Task: estimate the HSE06 result for interstitial C near the interface of SiO2 on 4H-SiC(11-20) (0.8 Å into the amorphous SiO2 from interface 1, bonded to 1 C + 1 O at charge +2, bonded to 1 C + 1 O + 1 Si at charge 0) (remark: one site in one model).
Answer: net spin moment (charge state 0) 0.00 μB, length of the C atom's shortest bond, to O (charge state 0) 1.204 Å and intrinsic atomic orbital (IAO) charge of the C atom (charge state 0) 0.10 e

Q: What does LAK on r2SCAN geometries give for an O atom (bonded to 1 In and 3 Zn; 3.40 Å from the defect) at an O vacancy holding one H (charge -1; as H on metal; the missing O was bonded to 1 In and 3 Zn; nearest metals Zn at 1.5 Å, Zn at 1.7 Å, Zn at 1.8 Å, Zn at 2.6 Å and Zn at 2.9 Å) in amorphous In-Zn oxide (In:Zn = 1:3) (remark: such values missed their lab check; a learned potential made the glass; metals trap two of the electrons, and in HSE06 such forms are almost never as stable as charge +1)?
A: The quadrupole coupling C_Q of ¹⁷O is -2.30 MHz.